compound, space group, case, method, remark, result
Mo-Ru-Co compound Mo₂Ru₃Co₃, Amm2, "neutral Mo-on-Co antisite (site 2 of 2), 32-atom supercell", BEEF-vdW, -, DOS within ~0.4 eV of EF 0.984 states/eV per atom
UAsSb, P4/nmm, "neutral U vacancy, 24-atom cell", LDA, -, DOS within ~0.4 eV of EF 1.892 states/eV per atom; spin polarization P close to the Fermi level 18.92 %; highest spin magnetic moment among all atomic sites 1.530 Bohr magnetons
Al₂NP, P4̄m2, -, HSE06, "doubtful: the average over energy may be far from the value at the Fermi level itself, and can even change the other way", DOS within ~0.4 eV of EF 0.079 states/eV per atom
Ir-Co-Al compound IrCo₂Al₄, R3̄m, "neutral N interstitial defect, 28-atom supercell", r2SCAN, -, DOS within ~0.4 eV of EF 0.557 states/eV per atom
ordered Sn₀.₁₂₅Si₀.₈₇₅, P2₁/m, "Ga replacing Sn, 1-in-8 replacement", HISS, -, DOS within ~0.4 eV of EF 0.075 states/eV per atom
Ca-Rh-Ir-Sn compound CaRhIrSn₂, P4/nmm, "In replacing Sn (5-fold site), dopant: In, 12.5%", PBEsol, -, DOS within ~0.4 eV of EF 0.474 states/eV per atom
La2Pd6BSn, C2/m, "neutral Sn interstitial, 30-atom cell", HSE06, -, DOS within ~0.4 eV of EF 0.379 states/eV per atom
C40 TiSi2, P6222, "Ta substituting for Ti, 11.1% Ta", BEEF-vdW, -, DOS within ~0.4 eV of EF 0.391 states/eV per atom